DFT results

In3PSb2 (P3m1), (11-20) surface, 8.9 Å film; DFT-PBEsol; E_vac − E_VBM: 4.77 eV
gallium mononitride, slab cut parallel to the (001) plane, approximately 8 Å thick, with Al on the outermost Ga sites; HSE06@PBE; E_vac − E_VBM: 5.70 eV
Bi4SSeTe4 (C2/m, monoclinic), two-dimensional (2D) nanosheet, 2L; DFT (LDA); E_vac − E_VBM: 5.17 eV
HgZnS2 (R3m), (11-20) surface, 5.9 Å film; DFT-PBE; E_vac − E_VBM: 5.67 eV
wurtzite GaAs (P63mc), (10-10) surface, 14.1 Å film; PBE+D3; E_vac − E_VBM: 4.89 eV [experimental value: GaAs (F-43m): ionisation energy = 5.56 eV]
AlGaAs2 (P-4m2), (100) surface, 14.3 Å film; HSE06@PBE; E_vac − E_VBM: 5.48 eV
ZnGeCSe (R3m), (11-20) surface, 5.3 Å film; vdW-DF2; E_vac − E_VBM: 4.84 eV
wurtzite tin monocarbide, (10-10) slab, film thickness: 15.4 Å, termination: H; DFT-HSE06; E_vac − E_VBM: 4.92 eV
SnSiO4 (Cmmm, orthorhombic), (010) slab, 6.4 Å slab; DFT-PBEsol; E_vac − E_VBM: 7.57 eV
Ga2AlPAs2 (P3m1, trigonal), (11-20) slab, 5.9 Å slab; DFT-PBEsol; E_vac − E_VBM: 5.26 eV
PbZnPF (P4/nmm), (100) surface, 5.9 Å film; DFT-PBEsol; E_vac − E_VBM: 4.84 eV
AuPS4 (I-4, tetragonal), (100) slab, 16.4 Å slab; DFT-r2SCAN; E_vac − E_VBM: 5.92 eV
In4Ga2Se5S, neutral vacant Se site (site 4 of 5) in a sheet, calculated in a cell of 36 atoms; HSE06@PBE (remark: doubtful); E_vac − E_VBM: 6.01 eV
diamond (carbon), (110) slab, film thickness: 3.8 Å, termination: H; DFT-r2SCAN; E_vac − E_VBM: 3.91 eV
copper indium disulfide (P6_3/mmc, hexagonal), (11-20) slab, 9.8 Å slab; DFT-PBE; E_vac − E_VBM: 5.48 eV [experimental value: CuInS2 (I-42d): ionisation energy = 5.05 eV]
zinc-blende SiGe (F-43m, cubic), (110) slab, film thickness: 15.8 Å, termination: H; DFT (LDA); E_vac − E_VBM: 4.55 eV